First-principles data

Ru in place of one Si atom in the top plane of the Si-terminated MnP-type RhSi(011) surface, axes b < a < c by RPBE on rescaled rev-vdW-DF2 geometries (remark: the same calculation in rev-vdW-DF2 missed its lab check on pure metals) => E$_f$(Ru_Si) with respect to solid Ru and Si 3.16 eV, energy of segregation from the corresponding site 4.2 Å deep to this site (negative if favorable) -0.66 eV
one Pt atom filling a single Ir vacancy 0.6 Å beneath the Si-terminated (011) facet of IrSi, axes b < a < c by r2SCAN+rVV10 on rescaled rev-vdW-DF2 geometries (remark: the same calculation in rev-vdW-DF2 missed its lab check on pure metals) => E$_f$(Pt_Ir) with respect to solid Pt and Ir -0.42 eV, energy of segregation from the corresponding site 3.5 Å deep to this site (negative if favorable) -0.14 eV
single Ag-for-Ti substitution 1.8 Å under the terminating Si plane of C54 TiSi$_2$(111), axes a < b < c, Ag relaxes off the site by rev-vdW-DF2 (remark: this method missed its lab check on pure metals; the clean surface is partly reconstructed) => E$_f$(Ag_Ti) with respect to solid Ag and Ti 2.34 eV, energy of segregation from the corresponding site 4.7 Å deep to this site (negative if favorable) -1.09 eV
substitutional Ga atom in the top layer of Cu(111) by RPBE on rescaled rev-vdW-DF2 geometries (remark: the same calculation in rev-vdW-DF2 missed its lab check on pure metals) => substitutional incorporation energy (Ga source: gaseous GaH$_3$ minus 3/2 H$_2$, Cu sink: crystalline Cu) -1.85 eV, energy of segregation from the corresponding site 4.1 Å deep to this site (negative if favorable) -0.34 eV
Al in place of one Si atom 3.4 Å below the Si/Ti-terminated TiSi(210) surface, axes b < c < a by rev-vdW-DF2 (remark: this method missed its lab check on pure metals) => E$_f$(Al_Si) with respect to solid Al and Si 1.03 eV, energy of segregation from the corresponding site 5.0 Å deep to this site (negative if favorable) 0.09 eV
one gallium atom incorporated on the cobalt sublattice of CoAl at 0.2 Å below the Al/Co-terminated (110) face by RPBE on rescaled rev-vdW-DF2 geometries (remark: the same calculation in rev-vdW-DF2 missed its lab check on pure metals) => E$_{sub}$ (Ga from GaH$_3$(g) − 3/2 H$_2$(g), Co to FM bulk Co) -1.34 eV, energy of segregation from the corresponding site 4.1 Å deep to this site (negative if favorable) -2.19 eV
Si in place of one Zr atom 1.1 Å below the Si-terminated ZrSi2(021) surface, axes c < a < b by rev-vdW-DF2 (remark: this method missed its lab check on pure metals) => E$_f$(Si_Zr) with respect to solid Si and Zr 3.34 eV
substitutional molybdenum on an ruthenium site in a-Ru$_{70}$Ta$_{30}$, mean over sites by RPBE on r2SCAN geometries (remark: not checked against measurements; a learned potential made the glass) => substitutional energy with respect to bulk molybdenum and bulk ruthenium 0.30 eV
substitutional silicon on an titanium site in a-Ti$_{42}$C$_{17}$N$_{41}$, mean over sites by r2SCAN (remark: not checked against measurements; a learned potential made the glass) => substitutional energy with respect to bulk silicon and bulk titanium 2.46 eV
CoSi(100) slab with one In atom substituted at the Co site 4.3 Å below its Co/Si-terminated surface by rev-vdW-DF2 (remark: this method missed its lab check on pure metals; the clean slab may be magnetic) => E$_{sub}$ (In from InH$_3$(g) − 3/2 H$_2$(g), Co to FM bulk Co) 2.18 eV
N in place of one Ni atom in the top plane of the ferromagnetic Ni(111) surface, N relaxes off the site by r2SCAN+rVV10 on rescaled rev-vdW-DF2 geometries (remark: the same calculation in rev-vdW-DF2 missed its lab check on pure metals; metastable, as the impurity lies lower away from the site) => E$_{sub}$ (N from NH$_3$(g) − 3/2 H$_2$(g), Ni to FM bulk Ni) 2.10 eV, energy of segregation from the corresponding site 4.0 Å deep to this site (negative if favorable) -0.94 eV
single F dopant replacing a host atom 2.1 Å under the Ru(0001) surface by BEEF-vdW on rescaled rev-vdW-DF2 geometries (remark: the same calculation in rev-vdW-DF2 missed its lab check on pure metals) => formation energy of substitutional F on the Ru site relative to HF(g) − 1/2 H$_2$(g) and Ru(s) 4.31 eV, energy of segregation from the corresponding site 4.2 Å deep to this site (negative if favorable) 0.04 eV
substitutional silver impurity on a host site 0.7 Å below the stepped (211) face of rhodium by r2SCAN+rVV10 on rescaled rev-vdW-DF2 geometries (remark: the same calculation in rev-vdW-DF2 missed its lab check on pure metals; the slab may have a lower magnetic state) => E$_f$(Ag_Rh) with respect to solid Ag and Rh 0.10 eV, energy of segregation from the corresponding site 4.5 Å deep to this site (negative if favorable) -1.08 eV
substitutional Cu atom in the top layer of Ir(111) by BEEF-vdW on rescaled rev-vdW-DF2 geometries (remark: the same calculation in rev-vdW-DF2 missed its lab check on pure metals) => E$_f$(Cu_Ir) with respect to solid Cu and Ir 0.03 eV, energy of segregation from the corresponding site 4.4 Å deep to this site (negative if favorable) -0.60 eV
Hf in place of one Mo atom 1.1 Å below the Si-terminated tetragonal MoSi2(112) surface by r2SCAN+rVV10 on rescaled rev-vdW-DF2 geometries (remark: the same calculation in rev-vdW-DF2 missed its lab check on pure metals) => E$_f$(Hf_Mo) with respect to solid Hf and Mo 0.50 eV, energy of segregation from the corresponding site 5.0 Å deep to this site (negative if favorable) -0.84 eV
Al/Ru-terminated RuAl(110) with one outermost Al atom replaced by Ti by BEEF-vdW on rescaled rev-vdW-DF2 geometries (remark: the same calculation in rev-vdW-DF2 missed its lab check on pure metals) => E$_f$(Ti_Al) with respect to solid Ti and Al -0.27 eV, energy of segregation from the corresponding site 4.2 Å deep to this site (negative if favorable) 0.28 eV
substitutional copper on an palladium site in a-Pd$_{80}$Si$_{20}$, mean over sites by r2SCAN (remark: not checked against measurements; a learned potential made the glass) => substitutional energy with respect to bulk copper and bulk palladium 0.37 eV
B in place of one Mo atom 0.7 Å below the Mo(111) surface by r2SCAN+rVV10 on rescaled rev-vdW-DF2 geometries (remark: the same calculation in rev-vdW-DF2 missed its lab check on pure metals) => substitutional incorporation energy (B source: gaseous BH$_3$ minus 3/2 H$_2$, Mo sink: crystalline Mo) -0.57 eV, energy of segregation from the corresponding site 5.2 Å deep to this site (negative if favorable) -1.98 eV
substitutional tin on an tantalum site in a-TaN, mean over sites by RPBE on r2SCAN geometries (remark: not checked against measurements; a learned potential made the glass) => substitutional energy with respect to bulk tin and bulk tantalum 3.34 eV
one tin atom incorporated on the rhodium sublattice of RhAl at 0.2 Å below the Al/Rh-terminated (110) face, Sn relaxes off the site by rev-vdW-DF2 (remark: this method missed its lab check on pure metals) => E$_f$(Sn_Rh) with μ_Sn from solid α-Sn and μ_Rh from solid Rh 1.16 eV, energy of segregation from the corresponding site 4.3 Å deep to this site (negative if favorable) -3.28 eV
one As atom filling a single Mo vacancy 1.5 Å beneath the Si-terminated (110) facet of Mo$_3$Si, As relaxes off the site by BEEF-vdW on rescaled rev-vdW-DF2 geometries (remark: the same calculation in rev-vdW-DF2 missed its lab check on pure metals) => substitutional incorporation energy (As source: gaseous AsH$_3$ minus 3/2 H$_2$, Mo sink: crystalline Mo) -0.05 eV, energy of segregation from the corresponding site 4.1 Å deep to this site (negative if favorable) -1.16 eV
NiAl(110) slab with one Ru atom substituted at the Al site 4.2 Å below its Al/Ni-terminated surface by RPBE on rescaled rev-vdW-DF2 geometries (remark: the same calculation in rev-vdW-DF2 missed its lab check on pure metals) => E$_f$(Ru_Al) with respect to solid Ru and Al 1.96 eV
one palladium atom incorporated on the silicon sublattice of NiSi at 0.3 Å below the Ni/Si-terminated (111) face, axes b < a < c, Pd relaxes off the site by RPBE on rescaled rev-vdW-DF2 geometries (remark: the same calculation in rev-vdW-DF2 missed its lab check on pure metals) => E$_f$(Pd_Si) with respect to solid Pd and Si 0.42 eV, energy of segregation from the corresponding site 4.9 Å deep to this site (negative if favorable) -0.79 eV
one W-for-Al substitution 4.0 Å deep in Al$_3$Ti(110) with Al termination by RPBE on rescaled rev-vdW-DF2 geometries (remark: the same calculation in rev-vdW-DF2 missed its lab check on pure metals) => E$_f$(W_Al) with respect to solid W and Al 1.08 eV